Simulation summary

Calculations on Mg substituting for Cr (4-fold site) in Cr23C6 (space group Fm-3m) (1 in 23) with r2SCAN yield an average DOS within approximately ±0.4 eV of the Fermi level of 0.826 states/eV per atom. Calculations on a Cu dopant on a Ru site in RuRhNi2Al4 intermetallic (space group P4/mmm, No. 123) (substitution level 1/4) with PBEsol yield an average DOS within approximately ±0.4 eV of the Fermi level of 0.436 states/eV per atom. With r2SCAN, we obtain for a neutral Hf vacancy (site 5 of 5) in Hf12In3Ga (space group P4/mmm) (32-atom cell) an average DOS within approximately ±0.4 eV of the Fermi level of 0.831 states/eV per atom. Calculations on a Cr dopant on an In site (6-fold site) in Pt2In3 intermetallic (space group P-3m1, No. 164) (substitution level 1/18) with PBEsol (remark: doubtful) yield an average DOS within approximately ±0.4 eV of the Fermi level of 0.302 states/eV per atom, a total magnetization of the cell of 4.024 μB and a largest local magnetic moment (spin contribution) of 3.422 μB. Calculations on a K dopant on a Ba site in barium nickel oxide (Ba2NiO4) (space group I4/mmm, No. 139) (doped with 10% potassium) with PBEsol yield an average DOS within approximately ±0.4 eV of the Fermi level of 0.895 states/eV per atom, a spin polarisation in the vicinity of the Fermi level of -32.75 %, a total magnetization of the cell of 4.519 μB and a largest local magnetic moment (spin contribution) of 0.392 μB. Calculations on a neutral Ca vacancy defect in calcium copper nitride (Ca2CuN2) (space group I4/mmm, No. 139) (simulation box of 25 atoms) with r2SCAN yield an average DOS within approximately ±0.4 eV of the Fermi level of 0.660 states/eV per atom. Calculations on IrAgPtNiAl4 (space group Amm2, No. 38) with PBEsol yield an average DOS within approximately ±0.4 eV of the Fermi level of 0.336 states/eV per atom and a formation energy referenced to the I4mm phases of IrPt2NiAl4 and IrAg2NiAl4 of 8.594 meV/atom. Calculations on a neutral Ru-on-Ni antisite in RuNi4Al5 (space group P4/m) (30-atom cell) with AM05 yield an average DOS within approximately ±0.4 eV of the Fermi level of 0.439 states/eV per atom.